Cd2InBi5(21-1) surface (space group #12)
functional: r2SCAN+rVV10
remark: perhaps lowered by a distortion
surface energy γ: 0.44 J/m²

Sc5Pd2Ga5(011) surface (space group #71)
functional: r²SCAN
surface energy γ: 1.32 J/m²

TiNi4P2 (space group P42/mnm)
functional: r²SCAN
shear modulus G: 78 GPa
elastic modulus: 209 GPa

Ta6Mo (space group #12)
functional: r2SCAN+rVV10
ρ: 16.01 g/cm^3
energy above the convex hull of competing phases: 6 meV atom⁻¹
atomization energy per atom: 8.07 eV atom⁻¹
electronic DOS g(EF): 1.03 per eV per atom

RhBi3 (space group #62)
functional: r2SCAN+rVV10
compression modulus: 49 GPa

Zn2Si2AsP3 (space group C2)
functional: r2SCAN+rVV10
atomic volume: 19.4 Å^3/atom

BaAl4O7 (space group #62)
functional: r2SCAN, of the electrons alone, at long wavelengths
refractive index: 1.671
Δn: 0.005

Ba9In4 (space group I4/m), (001) surface
functional: r²SCAN
r2SCAN-calculated energy of nondissociative adsorption of NH3: -0.58 eV

Rb2NiO2(110) surface (space group #139)
functional: the study of adsorption in HSE06 (starting from r2SCAN's structures)
hydrogen adsorption energy calculated with the HSE06 hybrid functional: -0.44 eV

Sc3SiN2(10-12) surface (space group #194)
functional: r2SCAN+rVV10
E_vac − EF: 3.24 eV

NiCo3Sb3S5 (space group R3)
functional: r²SCAN
maximum on-site magnetic moment: 0.79 μ_B
saturation magnetization: 0.12 T
magnitude of the spin polarisation P at the Fermi energy: 100 %
energy by which FM order is favored over the best competing order: 33 meV per magnetic atom

CaSc8In23 (space group #123)
functional: r²SCAN
calculated energy gap: 0.00 eV

Sc3S2 (space group #166)
functional: r²SCAN
formation enthalpy: -1.69 eV atom⁻¹

CeRhZn2 (space group #63)
functional: r²SCAN
ρ: 8.39 g/cm^3
energy above the convex hull of competing phases: 7 meV atom⁻¹
atomization energy per atom: 3.71 eV atom⁻¹
electronic DOS g(EF): 0.69 per eV per atom

ZrCo2Si2(105) surface (space group #139), treated as non-magnetic
functional: r²SCAN
E_vac − EF: 4.14 eV

TiPdAu2 (space group #59)
functional: r²SCAN
compression modulus: 173 GPa

Gd2SCl4 (space group C2/c)
functional: r2SCAN+U ΔSCF, scaled to measurement
predicted lowest Ce³⁺ 4f → 5d excitation energy: 3.38 eV

VFe14Ge (space group #221)
functional: r²SCAN
formation enthalpy: -0.05 eV atom⁻¹

CuAsSe (space group #60), point defect V_As
functional: the study of a defect in HSE06 (with r2SCAN's lattice and size correction)
HSE06-calculated depth ΔE of the deepest defect level from the closer of Ec and Ev: 0.20 eV

CuVO4 (space group #74)
functional: r2SCAN+U+rVV10
formation enthalpy: -1.50 eV atom⁻¹

rhombohedral Y2Fe17(11-20) surface
functional: r²SCAN
surface energy γ: 2.08 J/m²

K2Zn2Se3 (space group #15), point defect V_Se^{0}, Se-rich
functional: r2SCAN+rVV10
defect formation energy: 3.31 eV

Ra4Sb4Se11 (space group Pnnm)
functional: r2SCAN+rVV10
atomic volume: 31.7 Å^3/atom

BiRuO5 (space group #1)
functional: r2SCAN+rVV10
formation enthalpy: -0.93 eV atom⁻¹